DFT results

r2SCAN run on Fe-Ni compound Fe₃Ni (R3̄m) finished: maximum local magnetic moment = 2.86 μB, magnetic polarization J = 2.30 T, abs((N_↑ − N_↓)/(N_↑ + N_↓)) at EF = 49 %, ferromagnetic stabilization energy relative to the lowest competing magnetic order = 161 meV per magnetic atom
r2SCAN run on Pt-Cu compound Pt₇Cu (Fm3̄m), (110)-oriented surface finished: surface energy σ = 1.98 J m-2
r2SCAN run on VO (vanadium monoxide) (Pbcm) finished: magnetic moment per atom = 0.00 Bohr magnetons per atom
G₀W₀@r2SCAN, with spin-orbit coupling where it matters, averaged at 300 K, over all directions run on PtS₂ (platinum disulfide) (Fd3̄m) finished: average electron effective mass me* from G0W0 = 0.59 m_0
rev-vdW-DF2 run on Li-Pd-Ag compound Li₂PdAg₂ (P4/mmm) finished: heat of formation = -0.26 eV per atom
r2SCAN run on Sc3GeB (Pm-3m) finished: calculated density = 3.82 g/cm³, E_hull (compound itself excluded from the hull) = 171 meV/atom, atomization energy per atom = 5.02 eV per atom, density of states at the Fermi level = 0.22 per eV per atom
r2SCAN+U, of the electrons alone, at long wavelengths run on Ba₁₀Mg₂Al₂OsTa₂W₃O₃₀ (Immm) finished: refractive index = 2.516, Δn = 0.722
strained cells' levels (r2SCAN, without spin-orbit coupling) run on Te₂S (C2), temperature: 600, bands: hse06, carriers: holes, doping: 19 finished: deformation potential constant for holes = 1.9 eV
r2SCAN+rVV10 run on nickel tin selenide NiSnSe (P2₁3) finished: heat of formation = -0.38 eV per atom
r2SCAN+rVV10 run on CaO₂ (calcium peroxide) (C2/c) finished: shear elastic modulus = 48 GPa, modulus of elasticity = 124 GPa
r2SCAN run on indium gallium aluminum nitride InGa₄AlN₆ (Pmm2) finished: calculated density = 5.90 g/cm³, E_hull (compound itself excluded from the hull) = 45 meV/atom, atomization energy per atom = 4.52 eV per atom
Boltzmann equation in r2SCAN run on Ta9Ir8AuGa2Ge7 (P3m1) finished: ratio of κL in the most conductive direction to that in the least conductive at 300 K (Boltzmann transport, r²SCAN) = 1.43, lattice thermal conductivity along the least conductive direction at 300 K (BTE, r2SCAN) = 16.62 W/(m K), mean relative phonon linewidth at 300 K (BTE, r2SCAN) = 0.20 %, average κL (r2SCAN, 300 K) = 21.3 W/(m K)
r2SCAN+rVV10 run on strontium telluride SrTe₃ (P4̄2₁m) finished: magnetic moment per atom = 0.00 Bohr magnetons per atom
GW (G₀W₀@r2SCAN) run on rock-salt PbTe (Fm-3m), start: r²SCAN finished: calculated band-gap energy = 1.28 eV [measured: band gap = 0.3 eV (approximate)]
r2SCAN+D4 run on Sb₂Te₂S (R3̄m) finished: calculated density = 5.84 g/cm³
strained cells' levels (r2SCAN, without spin-orbit coupling) run on In₄Se₃S (P6₃mc) finished: deformation potential constant E1 for electrons = 3.7 eV
r2SCAN run on NaNb₃O₅F₆ (0001) surface (P6₃22) finished: surface energy σ = 0.26 J m-2
G₀W₀@r2SCAN run on HgSbTeO₆ (P312) finished: G0W0 band narrowing at the Fermi level (r2SCAN starting point) = -9 %, G0W0 occupied bandwidth (r2SCAN starting point) = 3.00 eV, G_0W_0(r²SCAN) QP spectral weight Z at the Fermi energy = 0.61
r2SCAN+U run on Fe₄B₆O₁₃ (I4̄2m) finished: lowest optical phonon frequency = 118 1/cm
HSE06+D3 run on TiBr₂ (titanium dibromide) (P6₃/mmc) finished: calculated smallest direct gap = 1.75 eV, calculated density = 4.83 g/cm³, E_hull (compound itself excluded from the hull) = 88 meV/atom [measured: TiBr2 (CdI2 type, P-3m1): density = 4.66 g/cm³ (X-ray diffraction)]
r2SCAN+rVV10 with the gap of HSE06, with independent particles run on ZnIn4ON4 (Cmc21) finished: film extinction coefficient at 193 nm = 1.20, refractive index n of the film at 193 nm = 2.16
r2SCAN+rVV10 run on LaN (lanthanum nitride) (R3m), (022̄1)-oriented surface finished: surface energy σ = 1.24 J m-2
r2SCAN+D4 run on hafnium telluride HfTe (P3̄m1) finished: calculated band-gap energy = 0.00 eV
r2SCAN run on magnesium nickel palladium antimonide MgNiPdSb (P4/nmm) finished: degree of current spin polarization (negative when minority-spin dominated) = 0.00 %, ħω_p (minimum over directions) = 4.78 eV, largest plasma energy ħω_p along any direction = 5.27 eV, ρλ product = 12.7 10⁻¹⁶ Ω m², resistivity × electron MFP, best axis = 12.0 10⁻¹⁶ Ω m², worst-axis ρλ product = 14.3 10⁻¹⁶ Ω m²